[RPBE//rev-vdW-DF2] loss of one O atom from adsorbed MoOF to the Mo(110) surface, leaving MoF* and O*, at a carbon precoverage of 8.9 atoms per nm², surface cell area 1.12 nm² (remark: the surface itself rearranges; the layer rearranges into a higher form than its reference, and a lower one may exist; an adsorbed state may be short-lived; the layer has a lower arrangement that the search missed; may include a further rebuilding of the surface; the top lies below the separated reactants or products): reaction barrier measured from the adsorbed reactant = -0.02 eV